Simulation summary

crystal, space group, theory, mean phonon frequency (V) [cm-1], mean phonon frequency (Ir) [cm-1]
A15 V3Ir, "Pm-3n, cubic", DFT (r2SCAN), 248, 140